Calculated properties

We ran PBE+U on orthorhombic TlMnRbF6 (Imma, orthorhombic) and found that its lattice parameter a is 7.760 Å, its b-axis length is 8.182 Å and its c is 11.31 Å.